DFT results

Formula; Space group; System; Method; Result
scheelite-type LuVO4; I41/a; -1% biaxial strain in the (110) plane; r²SCAN; "wavenumber of the lowest-lying optical phonon at the Brillouin zone centre (negative if imaginary) 114.3 cm-1; average ε_∞ 4.888; isotropically averaged refractive index n(λ → ∞) 2.211"
orthorhombic Sr2CoO3; Immm; -; HSE; wavenumber of the lowest-lying optical phonon at the Brillouin zone centre (negative if imaginary) 123.2 cm-1
cubic Mn3ZnC; Pm-3m; -; MACE-MPA-0 (machine-learned potential); wavenumber of the lowest-lying optical phonon at the Brillouin zone centre (negative if imaginary) 141.9 cm-1
rhombohedral Sc2AsO; R-3m; -; GGA-PBEsol; "wavenumber of the lowest-lying optical phonon at the Brillouin zone centre (negative if imaginary) 177.8 cm-1; phonon-limited basal-plane resistivity at 300 K 63.66 micro-ohm cm; c-axis resistivity due to electron-phonon scattering at 300 K 70.20 micro-ohm cm; electron-phonon coupling constant λ 0.835; mean free path of electrons at 300 K 2.395 nm"
tetragonal LaAu5F8; I-4m2; fixed LaAg5F8 cell; GGA-PBEsol; wavenumber of the lowest-lying optical phonon at the Brillouin zone centre (negative if imaginary) -135.2 cm-1
orthorhombic La2AgCu; Amm2; -; HSE; wavenumber of the lowest-lying optical phonon at the Brillouin zone centre (negative if imaginary) 65.65 cm-1
trigonal Al2PAs; P3m1; +2.4% (0001) biaxial strain, out-of-plane dimension fixed; GGA-PBEsol; wavenumber of the lowest-lying optical phonon at the Brillouin zone centre (negative if imaginary) 86.94 cm-1
trigonal PbSi2CGe2; P3m1; (11-20) biaxial strain, ε = +2%; GGA-PBEsol; wavenumber of the lowest-lying optical phonon at the Brillouin zone centre (negative if imaginary) 57.20 cm-1